Q: What does HSE06 on r²SCAN geometries give for a Zn atom (bonded to 4 O and 1 H; to 5 O without the defect; 2.02 Å from the defect) at interstitial H (charge -1; as H on metal; nearest metals Ga at 1.5 Å, Zn at 2.0 Å, Ga at 3.0 Å, Ga at 3.3 Å and Ga at 3.3 Å) in amorphous Ga-Zn mixed oxide with a molar Ga-to-Zn ratio of 5:1 (remark: such values missed their lab check; a learned potential made the glass; usually not the lowest form at this charge; includes a lasting rearrangement of the glass)?
A: The ⁶⁷Zn C_Q is -19.2 MHz.

Task: estimate the r2SCAN result for the nearest metal to an H on metal at an O vacancy holding one H (charge -1; with two electrons trapped on metals) in amorphous InGaZnO_x (In/Ga/Zn molar ratio 1/1/4) (remark: such values missed their lab check; a learned potential made the glass; most sites may ionize in a larger cell; some sites include a lasting rearrangement of the glass; most sites are probably less stable than at charge +1).
Answer: site-averaged magnitude of the ⁷¹Ga NMR quadrupolar coupling C_Q (5 such Ga sites) 14.0 MHz, minimum magnitude of C_Q(⁷¹Ga) over 5 such Ga sites 7.1 MHz, absolute ⁷¹Ga C_Q (highest of 5 sites where that metal is Ga) 24.1 MHz and 1σ site-to-site scatter of the unsigned ⁷¹Ga quadrupole coupling C_Q (e²qQ/h) for 5 sites where the atom in question is Ga 6.2 MHz

Task: estimate the r2SCAN result for an antimony dopant on a magnesium site in rock-salt magnesium monoxide (in the q = -1 charge state).
Answer: on-site force constant of Sb along the softest direction 13.9 eV/Å², middle eigenvalue of the on-site force-constant matrix of Sb 17.6 eV/Å² and on-site IFC of Sb (stiffest axis) 17.6 eV/Å²

Q: What does HSE06 on r²SCAN geometries give for a Ga atom (bonded to 5 O; 3.97 Å from the defect) at interstitial H (charge -1; as a hydroxyl; nearest metals Zn at 2.4 Å, Ga at 2.5 Å, In at 2.6 Å, Zn at 2.7 Å and Zn at 2.7 Å) in amorphous InGaZnO_x (In/Ga/Zn molar ratio 1/4/1) (remark: such values missed their lab check; a learned potential made the glass; it may ionize in a larger cell; metals trap two of the electrons, and in HSE06 such forms are almost never as stable as charge +1)?
A: The C_Q(⁷¹Ga) is -7.6 MHz.

Task: estimate the r²SCAN+rVV10 result for an N atom (in a molecule with no bond to the surface; bonded to 2 N) of intact adsorbed benzotriazole on Ru(0001), with a full layer of H in fcc hollows (coverage 0.99 per nm²).
Answer: minimum bond distance r_min(N–N) 1.29 Å, longest N-N bond distance 1.36 Å and height above the topmost non-hydrogen atom of the adsorbate-free surface 3.6 Å

Task: estimate the r²SCAN+rVV10 result for a short-circuited Pt(111)/Hf0.5Zr0.5O2(111)/Pt(111) capacitor with the film in the ferroelectric Pca2_1 phase (6 cation planes thick, ordered alloy, fcc Pt strained to fit the film, abrupt single-domain model, polarization counted from cubic fluorite, with 1/2 O removed and 1/2 N added for each outermost cation at its top interface, polarized away from the top interface) (remark: not checked against measurements; an electrode reconstructed in the reference capacitor).
Answer: Δ(E_CBM − E_F) at the top interface relative to the stoichiometric termination -0.34 eV

Q: What does HSE06-D3(BJ)//r²SCAN+rVV10 give for the reaction NH* → N* + H* (decomposition of an adsorbed fragment; the group's H moves to a surface Ge atom that is two bonds from its site) bridging the two atoms of one dimer (Si and Si) on otherwise clean Si0.5Ge0.5(001)-(2×1) strained to the Si lattice constant (−2.0%) (2.36 nm² surface cell) (remark: r2SCAN+rVV10 missed its lab check on barriers; one random arrangement of the alloy)?
A: The forward activation energy is 2.25 eV and the reverse activation energy is 1.92 eV.

Q: What does HSE06 give for a silicon dopant on an arsenic site in luzonite Ga0.75Al0.25As (ordered structure, atoms exchanged with the bulk elements) (remark: not checked against measurements)?
A: The midgap formation energy is 1.41 eV, the preferred defect charge q with the electron chemical potential at mid-gap is -1 e, the defect formation energy of the 0 charge state for E_F at the valence band edge is 2.00 eV and the defect formation energy of the -1 charge state for E_F at the valence band edge is 2.24 eV.

Q: What does ωB97M-V/SMD//B3LYP-D4 give for the aqueous cleavage of the Si-Si bond of SiH(NH2)2-SiH3 (a cluster model of silicon-rich nitride) by F⁻ (3 extra explicit H2O, [etchant] = 1 M, associative pathway) (remark: this method missed its lab check)?
A: The electronic energy ΔE of the product complex referenced to the free reactants is -144.2 kJ/mol.

Q: What does HSE06 (relaxed in HSE06) give for O interstitial in an amorphous Ga-Zn mixed oxide (Ga:Zn = 1:2 by moles of metal) (averaged over sites) (remark: a learned potential made the glass; not checked against measurements, and a related check on crystals missed; the RPA puts such levels lower in energy)?
A: The transition level (0/2−) below E_c is 1.35 eV.

Task: estimate the DD-RSH-CAM result for interstitial Ni in MgZn3Se4 (P-43m) (an ordered alloy) (remark: a lower state may be missing; less sure for a partly filled d or f shell; this method missed its lab check).
Answer: double donor level (2+/+) above E_v 1.56 eV and double donor level (2+/+) below E_c 1.81 eV

Q: What does LAK on r²SCAN geometries give for an O atom (bonded to 2 In and 2 Zn; 3.40 Å from the defect) at interstitial H (charge +1; as a hydroxyl; nearest metals Zn at 2.4 Å, Zn at 2.5 Å, Zn at 2.7 Å, Zn at 2.8 Å and Ga at 3.1 Å) in amorphous InGaZnO_x (In/Ga/Zn molar ratio 3/1/2) (remark: such values missed their lab check; a learned potential made the glass)?
A: The ¹⁷O quadrupole coupling constant (C_Q) is 1.29 MHz.